Calculated properties

formula  space group  case  functional  net spin moment [μ_B/atom]
PdNiCo₂  Pmm2, No. 25  -  DFT-LDA  1.11
GaNiFe₂  I4/mmm, No. 139  (100)-oriented surface, 3.5 Å thick film  BEEF-vdW  1.39